DFT results

Formula, Space group, Case, Theory, Largest local spin magnetic moment μ_spin [μ_B]
TiMnIrSn(1 1 0) surface, F-43m, 8.7 Å slab, DFT-LDA, 3.537